DFT results

Calculations on monoclinic Fe3CoNi2 (C2/m, no. 12) (in the Fe3CoPd2 lattice) with GGA-PBEsol yield a net magnetic moment μ of 1.83 μ_B/atom. Calculations on monoclinic CuMn2Se4 (C2/m, no. 12) with HSE yield a net magnetic moment μ of 1.00 μ_B/atom.